Simulation summary

Task: estimate the r2SCAN+rVV10 result for a surface Mo atom (bonded to 10 Mo, and to Cl and Hf of the adsorbate; level with the adsorbate-free surface's top heavy atom; one of 2 alike) beside intact adsorbed HfCp2Cl2 on bare Mo(110) slab (coverage 0.89 per nm²) (remark: at best metastable, as a reacted form is lower).
Answer: shortest Mo–Mo bond 2.59 angstrom, d_max(Mo–Mo) 3.18 angstrom, Mo–Cl bond length to the adsorbate 2.51 angstrom and Mo–Hf bond length to the adsorbate 3.22 angstrom